DFT results

Q: What does r2SCAN give for polar orthorhombic (Pca21) Hf0.5Zr0.5O2 with Gd on 6.25% of the cation sites and compensating vacancies on 1.56% of the O sites ((111) film at +1% biaxial strain, one quasi-random Hf15Zr15Gd2O63 cell, uniform polarization reversal with the polar and spacer layers swapping roles) (remark: the same calculation in r2SCAN+rVV10 missed its lab check; real films switch at far lower fields)?
A: The intrinsic switching field from the maximum slope of the energy path, forward is 9.4 MV/cm and the intrinsic coercive field from the maximum slope of the switching path, backward is 6.6 MV/cm.

Task: estimate the LDA result for ZrO2:Fe (Pca2₁, 12.5% cation-site substitution, 3.12% of O sites vacant for charge balance) (mechanically free, single SQS configuration Zr28Fe4O62, uniform polarization flip, spacer layers turn polar and polar layers turn into spacers) (remark: the same calculation in r2SCAN+rVV10 missed its lab check; real films switch at far lower fields).
Answer: intrinsic switching field from the maximum slope of the energy path, forward 6.7 MV/cm and intrinsic coercive field from the maximum slope of the switching path, backward 4.5 MV/cm

Q: What does r2SCAN give for ZrO2:La (Pca2₁, 6.25% cation-site substitution, 1.56% of O sites vacant for charge balance) (σ = 0, Zr30La2O63 SQS (one configuration), homogeneous P reversal through P4_2/nmc) (remark: the same calculation in r2SCAN+rVV10 missed its lab check; real films switch at far lower fields)?
A: The intrinsic switching field from the maximum slope of the energy path, forward is 7.1 MV/cm and the intrinsic coercive field from the maximum slope of the switching path, backward is 3.6 MV/cm.

Task: estimate the r2SCAN result for HfO2:Lu (Pca2₁, 12.5% cation-site substitution, 3.12% of O sites vacant for charge balance) (mechanically free, single SQS configuration Hf28Lu4O62, uniform polarization flip, spacer layers turn polar and polar layers turn into spacers) (remark: the same calculation in r2SCAN+rVV10 missed its lab check; real films switch at far lower fields).
Answer: intrinsic switching field from the maximum slope of the energy path, forward 9.9 MV/cm and intrinsic coercive field from the maximum slope of the switching path, backward 5.6 MV/cm

Task: estimate the PBEsol result for B-substituted wurtzite AlN (25% of all cation sites) with neighboring c-plane cation layers filled one by one (stress-free conditions, Al36B12N48 computational cell, concerted polarization reversal of the whole cell via the layered hexagonal geometry) (remark: the same calculation in r2SCAN+rVV10 missed its lab check; real films switch at far lower fields).
Answer: intrinsic switching field from the maximum slope of the energy path, forward 52.5 MV/cm and intrinsic coercive field from the maximum slope of the switching path, backward 52.2 MV/cm

Q: What does PBEsol give for wurtzite Al0.75Sc0.25N with compensating vacancies on 4.17% of the cation sites and compensating vacancies on 4.17% of the N sites (stress-free, one quasi-random Al34Sc12N46 cell, uniform polarization reversal through the layered hexagonal structure) (remark: the same calculation in r2SCAN+rVV10 missed its lab check; real films switch at far lower fields)?
A: The intrinsic switching field from the maximum slope of the energy path, forward is 9.4 MV/cm and the intrinsic coercive field from the maximum slope of the switching path, backward is 11.4 MV/cm.

Task: estimate the r2SCAN+rVV10 result for Be-doped wurtzite ZnO with Be on 16.7% of cation sites (0 GPa, one Zn40Be8O48 quasirandom supercell, spatially uniform +P to −P switching through P6_3/mmc) (remark: this method missed its lab check; real films switch at far lower fields).
Answer: intrinsic switching field from the maximum slope of the energy path, forward 23.4 MV/cm and intrinsic coercive field from the maximum slope of the switching path, backward 23.6 MV/cm

Task: estimate the LDA result for La-doped wurtzite Al0.75Sc0.25N with La on 16.7% of cation sites (+1% biaxially strained (0001) film, disorder represented by a single Al28Sc12La8N48 SQS, concerted polarization flip through the flat-layered hexagonal structure) (remark: the same calculation in r2SCAN+rVV10 missed its lab check; real films switch at far lower fields).
Answer: intrinsic switching field from the maximum slope of the energy path, forward 21.5 MV/cm and intrinsic coercive field from the maximum slope of the switching path, backward 28.8 MV/cm

Task: estimate the PBEsol result for wurtzite GaN doped with Zr (12.5% of cation sites), charge-compensated by cation vacancies (4.17% of cation sites) (0 GPa, one Ga40Zr6N48 quasirandom supercell, spatially uniform +P to −P switching through P6_3/mmc) (remark: the same calculation in r2SCAN+rVV10 missed its lab check; real films switch at far lower fields).
Answer: intrinsic switching field from the maximum slope of the energy path, forward 26.2 MV/cm and intrinsic coercive field from the maximum slope of the switching path, backward 26.1 MV/cm

Task: estimate the r2SCAN+rVV10 result for polar orthorhombic (Pca21) ZrO2 with Yb on 6.25% of the cation sites and compensating vacancies on 1.56% of the O sites (stress-free, one quasi-random Zr30Yb2O63 cell, uniform polarization reversal through the tetragonal structure) (remark: this method missed its lab check; real films switch at far lower fields).
Answer: intrinsic switching field from the maximum slope of the energy path, forward 7.6 MV/cm and intrinsic coercive field from the maximum slope of the switching path, backward 6.4 MV/cm

Q: What does LDA give for polar orthorhombic HfO2 (space group 29) with a cation-site Si fraction of 6.25% (+1% biaxially strained (001) film, disorder represented by a single Hf30Si2O64 SQS, concerted polarization flip along the tetragonal pathway) (remark: the same calculation in r2SCAN+rVV10 missed its lab check; the polar phase is strongly distorted; the tetragonal structure is distorted; real films switch at far lower fields)?
A: The intrinsic switching field from the maximum slope of the energy path, forward is 12.6 MV/cm and the intrinsic coercive field from the maximum slope of the switching path, backward is 18.5 MV/cm.

Q: What does PBEsol give for polar o-ZrO2 co-doped with cation-site La (3.12%) and anion-site F (1.56%) (mechanically free, single SQS configuration Zr31LaO63F, uniform polarization flip, spacer layers turn polar and polar layers turn into spacers) (remark: the same calculation in r2SCAN+rVV10 missed its lab check; real films switch at far lower fields)?
A: The intrinsic switching field from the maximum slope of the energy path, forward is 9.8 MV/cm and the intrinsic coercive field from the maximum slope of the switching path, backward is 8.0 MV/cm.

Task: estimate the r2SCAN+rVV10 result for polar orthorhombic ZrO2 (space group 29) with a cation-site Ti fraction of 6.25% ((111) film, -2% biaxial strain, Zr30Ti2O64 SQS cell, homogeneous polarization switching via Pbcm with O crossing the cation planes) (remark: this method missed its lab check; real films switch at far lower fields).
Answer: intrinsic switching field from the maximum slope of the energy path, forward 11.9 MV/cm and intrinsic coercive field from the maximum slope of the switching path, backward 11.5 MV/cm

Q: What does r2SCAN give for Hf0.5Zr0.5O2:Cr (Pca2₁, 6.25% cation-site substitution, 1.56% of O sites vacant for charge balance) (zero stress, single Hf15Zr15Cr2O63 SQS, homogeneous polarization switching via Pbcm, O ions crossing the cation planes) (remark: the same calculation in r2SCAN+rVV10 missed its lab check; real films switch at far lower fields)?
A: The intrinsic switching field from the maximum slope of the energy path, forward is 21.0 MV/cm and the intrinsic coercive field from the maximum slope of the switching path, backward is 17.5 MV/cm.

Q: What does r2SCAN+rVV10 give for wurtzite AlN with Ca on 12.5% of the cation sites and Hf on 12.5% of the cation sites (stress-free, one quasi-random Al36Ca6Hf6N48 cell, uniform polarization reversal through the layered hexagonal structure) (remark: this method missed its lab check; real films switch at far lower fields)?
A: The intrinsic switching field from the maximum slope of the energy path, forward is 20.9 MV/cm and the intrinsic coercive field from the maximum slope of the switching path, backward is 19.2 MV/cm.

Q: What does LDA give for Pca2₁ ZrO2 ((111)-oriented layer strained biaxially by 0%, whole-crystal polarization flip where former spacer layers turn polar and former polar layers turn into spacers) (remark: the same calculation in r2SCAN+rVV10 missed its lab check; real films switch at far lower fields)?
A: The intrinsic switching field from the maximum slope of the energy path, forward is 11.1 MV/cm and the intrinsic coercive field from the maximum slope of the switching path, backward is 11.1 MV/cm.